The C–C complex ($\mathrm{C_{Si}}$–$\mathrm{C_{Si}}$) in β-silicon carbide (3C polytype, charge +1, spin 1/2, about Cs symmetry, nucleus: C with 4 Si at 1.88 to 1.89 Å, 2.93 Å from the atom with the most spin, mean of 2 alike) was studied in HSE06, where its A$_{iso}$(¹³C) equals 14.5 MHz, its ¹³C anisotropic hyperfine parameter b (A∥ = a + 2b) equals 3.95 MHz, its ∫(ρ↑ − ρ↓) dV over the atom's Voronoi cell equals 0.036 electrons, its local s-channel spin population (PAW-sphere projection) equals 0.003 electrons and its atomic p spin population ρ$_{p}$ (PAW sphere) equals 0.020 electrons. Within DD-PBE0 on HSE06 geometries, the C–Be complex ($\mathrm{C_{i}}$–$\mathrm{Be_{C}}$) in cubic diamond (carbon) (charge -1, spin 1/2, about C1 symmetry, nucleus: C with 4 C at 1.44 to 1.57 Å, 2.26 Å from the atom with the most spin) (remark: this charge is never the stable one) is found to have an A$_{iso}$(¹³C) of 67.3 MHz, a ¹³C anisotropic hyperfine parameter b (A∥ = a + 2b) of 5.47 MHz and a ∫(ρ↑ − ρ↓) dV over the atom's Voronoi cell of 0.042 electrons.